Computed values

rubidium telluride (P6₃/mmc), under 6 GPa by DFT-LDA → hole effective mass (harmonic mean over directions) 0.342 m_e